DFT results

PBEsol+SOC gives the point defect Pt_Cu in CuBC4N4 in No. 215 (1 in 4) a total magnetic moment per cell of 0.987 μB, a largest on-site spin moment of 0.650 μB and a magnitude of the largest atomic orbital magnetic moment of 0.253 μB.

r2SCAN+D3(BJ) gives the neutral point defect Va_Mg (site 3 of 3) in Mg5VO6 in No. 12 (36-atom cell) a total magnetic moment per cell of 7 μB and a largest on-site spin moment of 1.968 μB.

r²SCAN gives the point defect Sb_Se (site 1 of 3) in PdGeSe3 in No. 12 (1 in 18) a total magnetic moment per cell of 1 μB and a largest on-site spin moment of 0.335 μB.

TASK gives the neutral point defect Vac_P in Li6PO5Br in No. 216 (52-atom cell) a total magnetic moment per cell of 5 μB and a largest on-site spin moment of 1.083 μB.

GGA-PBEsol gives a vanadium-for-Si substitution (site 4 of 4) in SiO2 in No. 5 (25% V) a total magnetic moment per cell of 1 μB and a largest on-site spin moment of 0.755 μB.

r²SCAN gives a vanadium-for-Ti substitution in TiCo4Au in No. 216 (1 in 4) (remark: doubtful: two programs disagree under PBEsol) a total magnetic moment per cell of 22.02 μB.

GGA-PBEsol predicts that the point defect Pb_Li (site 1 of 2) in wurtz-kesterite Li2ZnSnS4 (1 in 8) has a total magnetic moment per cell of 0.926 μB and a largest on-site spin moment of 0.152 μB.

TM predicts that Sn substituting for Bi in Bi2Se3 in R-3c (1 in 12) (remark: doubtful: the moment doesn't fit the electron count, so bands are partly filled on this k-mesh) has a total magnetic moment per cell of 0.556 μB and a largest on-site spin moment of 0.102 μB.

r2SCAN+rVV10 predicts that the point defect Na_Ba (6-fold site) in gurimite (Ba3V2O8) (1 in 6) has a total magnetic moment per cell of 1 μB and a largest on-site spin moment of 0.254 μB.

optB88-vdW gives the point defect Sb_Se (next to 3 Mg and 3 Pb) in MgPb3Se2Te2 in No. 160 (1 in 8) (remark: doubtful) a total magnetic moment per cell of 0.310 μB and a largest on-site spin moment of 0.045 μB.

r2SCAN+D4 gives the neutral point defect P_i in Ga3BP4 in No. 38 (32-atom cell) a total magnetic moment per cell of 0.936 μB and a largest on-site spin moment of 0.139 μB.

rVV10 predicts that the point defect Bi_Ge in orthorhombic CuGeO3 (12.5% Bi) (remark: not the ground state) has a total magnetic moment per cell of 7 μB and a largest on-site spin moment of 0.601 μB.

AM05 gives the point defect H_O in reidite (ZrSiO4) (1 in 16) a total magnetic moment per cell of 1 μB and a largest on-site spin moment of 0.400 μB.